Simulation summary

PET-OMAD-S (machine-learned potential) gives NaSi2N3 (Cmc21) (+3.38% shear strain between [100] and [001]) a ΔE vs. the undeformed cell of 3.137 meV/atom and a shear component of the stress tensor of 2.819 GPa.
r²SCAN+D3(BJ) predicts that trigonal PbGeP2 (No. 156) ((0001)-plane biaxial strain: -3.6%) has a ΔE vs. the undeformed cell of 31.11 meV/atom and a ⟨σ∥⟩ (tension positive) of -5.348 GPa.
Stillinger-Weber (force field) gives Cd2SSe (R3m) (+2% biaxial strain in the (0001) plane) a ΔE vs. the undeformed cell of 7.944 meV/atom and a ⟨σ∥⟩ (tension positive) of 2.361 GPa.
PET-OMAD-S (machine-learned potential) predicts that tetragonal AgIn2Sn2 (No. 139) (uniaxial strain ε = -1% along [110]) has a ΔE vs. the undeformed cell of 0.151 meV/atom and a uniaxial stress (+ tensile, − compressive) of -0.193 GPa.
PET-MAD-S 1.6 (machine-learned potential) gives tetragonal Pd3As (No. 82) ((001)-plane biaxial strain: +2%) a ΔE vs. the undeformed cell of 3.801 meV/atom and a ⟨σ∥⟩ (tension positive) of 1.950 GPa.
CHGNet 0.3.0 (machine-learned potential) predicts that tetragonal Ga2AlN3 (No. 119) (+1.5% shear deformation between [100] and [001]) has a ΔE vs. the undeformed cell of 0.712 meV/atom and a shear component of the stress tensor of 1.364 GPa.
PBE predicts that Ca3PCl3 perovskite (+3.6% shear deformation between [110] and [001]) has a ΔE vs. the undeformed cell of 2.383 meV/atom and a shear component of the stress tensor of 0.793 GPa.
PBEsol gives rhombohedral Sn3Ge3N8 (No. 166) ((0001)-plane biaxial strain: +0.75%) a ΔE vs. the undeformed cell of 1.727 meV/atom and a ⟨σ∥⟩ (tension positive) of 3.373 GPa.
PBEsol predicts that monoclinic Pb4SnS2Te3 (No. 12) ((001)-plane biaxial strain: +0.5%) has a ΔE vs. the undeformed cell of 0.432 meV/atom and a ⟨σ∥⟩ (tension positive) of 0.486 GPa.
LDA gives cubic LaAlO3 (Pm-3m) (+2.25% biaxial strain in the (001) plane, other dimensions held) a ΔE vs. the undeformed cell of 16.05 meV/atom and a ⟨σ∥⟩ (tension positive) of 10.56 GPa.
PBE+D3(BJ) predicts that cubic potassium fluoride (No. 225) (uniaxial strain ε = +0.5% along [111]) has a ΔE vs. the undeformed cell of 0.052 meV/atom and a uniaxial stress (+ tensile, − compressive) of 0.177 GPa.
PET-OMat-S (machine-learned potential) predicts that rhombohedral Bi2FeAlO6 (No. 146) ((0001)-plane biaxial strain: -2%) (remark: not the ground state) has a ΔE vs. the undeformed cell of 10.39 meV/atom and a ⟨σ∥⟩ (tension positive) of -7.044 GPa.
GFN1-xTB (tight binding) gives SnGe (P63mc) (+2.4% biaxial strain in the (11-20) plane, other dimensions held) a ΔE vs. the undeformed cell of 14.49 meV/atom and a ⟨σ∥⟩ (tension positive) of 3.242 GPa.
PET-OMAD-S (machine-learned potential) gives monoclinic In2Al3P2As3 (No. 8) (uniaxial strain ε = +2.4% along [001]) a ΔE vs. the undeformed cell of 4.395 meV/atom and a uniaxial stress (+ tensile, − compressive) of 2.512 GPa.
LDA gives trigonal Ge2SbAlTe5 (No. 156) ((0001)-plane biaxial strain: -2%) a ΔE vs. the undeformed cell of 6.741 meV/atom and a ⟨σ∥⟩ (tension positive) of -2.032 GPa.
rigid-ion Morse (force field) predicts that monoclinic magnesium metasilicate (No. 12) ((100) biaxial strain, ε∥ = +3%, ε⊥ = 0) has a ΔE vs. the undeformed cell of 22.06 meV/atom and a ⟨σ∥⟩ (tension positive) of 10.72 GPa.